First-principles data

r²SCAN gives BiCs<sub>2</sub>Na (Cmcm) a computed least direct gap of 0.70 eV.